DFT results

Ti4PbCaBa2O12 (space group I4/mmm, no. 139) by PBEsol0 (remark: doubtful: it includes the strain energy of another functional's geometry) -> energy of mixing from BaCaTi2O6 and BaPbTi2O6 in the P4/mmm structure 2.156 meV/atom